Computed values

r²SCAN+rVV10 run on kawazulite (Bi₂Te₂Se) finished: average volume per atom = 33.2 Å^3/atom